First-principles data

## In4NSbPAs (Cm), -0.75% uniaxial strain along [010]
rSCAN results
calculated energy band gap: 0.00 eV

## tetragonal AlCoCaSi2 (I-4m2)
PBEsol+DMFT results
calculated energy band gap: 0.00 eV

## orthorhombic Cu2SiS2Te (Imm2), at 4 GPa
PBEsol results
calculated energy band gap: 0.60 eV

## rhombohedral NiGeF6 (R-3)
HSE06 results
calculated energy band gap: 6.00 eV

## trigonal Al2Ca2Se5 (P-3m1)
WC results
calculated energy band gap: 0.70 eV

## orthorhombic indium monosulfide (InS) (Pnnm), +1% equibiaxial strain in (001), other strain components zero
HSE06 results
calculated energy band gap: 2.21 eV
measured: unstrained InS (orthorhombic, Pnnm): band gap = 1.9 eV

## tetragonal GaHg2AgTe4 (I-42m)
HSE06 results
calculated energy band gap: 0.56 eV

## tetragonal Cd5ZnNi4Pd2 (I4/mmm), at 3 GPa
HSE06 results
calculated energy band gap: 0.00 eV